Calculated properties

Crystal	Symmetry	System	Method	Remark	Result	observed
Ni3Fe2Mn5	P4/mmm, #123	(101) surface plane, 11.2 Å film	HSE06	-	calculated energy gap 0.0 eV	-
InAs	P42/mnm, #136	(001) surface plane, 4.3 Å film	PBEsol+D3(BJ)	-	electron affinity 3.5 eV	InAs (zincblende, F-43m): electron affinity = 4.9 eV (298 K)
Ga2Sr3O6	I4/mmm, #139	-	vdW-DF2	-	hole effective mass m_h* harmonically averaged over directions 1.157 mₑ	-
Ag6RbCsTe2S2	Cm, #8	-	mBEEF	-	m_e* 0.56 mₑ	-
SrBaSi	Pnma, #62	(100) surface plane, 12.6 Å film	HSE06	-	nearest-neighbor distance averaged over all atoms 3.264 angstrom; film thickness measured between the outermost atomic centers 11.89 angstrom; shortest nearest-neighbor distance 3.121 angstrom	-
RbGeO6I	P312, #149	neutral helium interstitial, 27-atom cell, from the pure elements	r2SCAN	-	E_form 0.1 eV	-
CsO3Br	R3m, #160	(11-20) surface plane, 12.9 Å film	HISS+SOC	-	calculated energy gap 6.7 eV	-
AlGa3P2Sb2	R3m, #160	zinc substituting for gallium (site 1 of 3), 1 in 12	PBEsol	-	N(E) within ~0.4 eV of E_F 0.108 states/eV per atom	-
La6GaSb2	P-62m	(10-10) surface, 22.1 Å film	HSE06	-	N(E) within ~0.2 eV of E_F 1.045 states/eV per atom	-
Cu8Pd	-	(100) film, about 12 Å thick ({110} on the underlying cubic axes)	HSE06	doubtful	N(E) within ~0.2 eV of E_F 0.233 states/eV per atom	-
Sn2Ta	Fddd, #70	(100) surface plane, 8.4 Å film	optPBE-vdW	-	vacuum work function 4.3 eV	-
SnIn2Ag2	P4/mbm, #127	(100) surface plane, 12.3 Å film	PBEsol	-	nearest-neighbor distance averaged over all atoms 2.844 angstrom; film thickness measured between the outermost atomic centers 9.825 angstrom; shortest nearest-neighbor distance 2.715 angstrom	-
Ti2RhNiSb2	R3m	-	TASK	-	N(E) within ~0.4 eV of E_F 0.807 states/eV per atom	-
MoNi6Al	P4/mmm	neutral Mo vacancy, 32-atom cell	HSE06	-	N(E) within ~0.4 eV of E_F 0.379 states/eV per atom	-
CrW	Imma, #74	(001) surface plane, 8.5 Å film	HSE06	-	calculated energy gap 0.0 eV	-
Sb2Se2Te	R3m, #160	sulfur substituting for selenium (6-fold site), 1 in 14	rVV10	-	energy of substitution -0.2 eV	-
AlB2	P6/mmm, #191	-	HSE06	-	N(E) within ~0.2 eV of E_F 0.109 states/eV per atom	-
Zn2Pd9W	P4/mmm, #123	nickel substituting for palladium (site 2 of 4), 1 in 36	PBEsol	-	N(E) within ~0.4 eV of E_F 0.714 states/eV per atom; spin polarization near the Fermi level -5.66 %; maximum site-projected spin moment 0.541 Bohr magnetons	-
MoHf4Ge3	I4/mcm, #140	-	PET-OMAD-S (machine-learned potential)	-	heat of formation -0.7 eV per atom	-
Al2GaP3	P31m, #157	(10-10) surface plane, 11.6 Å film	r2SCAN+D3(BJ)-ATM	-	surface energy per unit area 1.0 J m⁻²	-
WTa	Fd-3m, #227	(311) surface plane, 7.7 Å film	r2SCAN	-	nearest-neighbor distance averaged over all atoms 2.613 angstrom; film thickness measured between the outermost atomic centers 6.957 angstrom; shortest nearest-neighbor distance 2.494 angstrom	-
bcc Au	-	rhodium on a lattice site, 1 in 32	r2SCAN	-	a-axis lattice constant 3.270 angstrom; average distance from the impurity site to the 8 nearest atoms 2.803 angstrom; ΔV_atom/V_atom -0.740 %	-
TiZrHf3Se10	Cm, #8	sheet, 2 layers	LDA	-	VBM depth below vacuum 5.6 eV	-
TlK2Br3	Immm, #71	-	PBEsol	-	ε_s 9	-
Ba4N2HI	R-3m, #166	-	r2SCAN	-	a-axis lattice constant 4.116 angstrom; c-axis lattice parameter 45.65 angstrom	-
In2B5N7	Cm, #8	silicon substituting for boron (site 4 of 5), 1 in 15	PBE0-1/3	doubtful	total spin moment m_s of the cell 1 Bohr magnetons	-
AlGa7As2Sb6	Cm, #8	-	r2SCAN	-	a-axis lattice constant 14.76 angstrom; unit cell dimension b 8.522 angstrom; c-axis lattice parameter 7.364 angstrom	-
Ni5FeMn4	C2/m, #12	(110) surface plane, 7.7 Å film	HSE06	-	net spin moment 2.4 μB per atom	-
In6AlP3As4	Cm	Sn substituting for As (site 4 of 4), 1 in 12	MS1	doubtful: it includes the strain energy of another functional's geometry	energy of substitution 0.3 eV	-
VPd2	C2/m	-	r2SCAN	-	N(E) within ~0.4 eV of E_F 0.805 states/eV per atom	-
Ru7Mo3Ti3	R3m, #160	-	r2SCAN-L	-	N(E) within ~0.4 eV of E_F 1.242 states/eV per atom	-
HfTeHI	R3m, #160	-	evGW0@r2SCAN	-	calculated energy gap 2.3 eV	-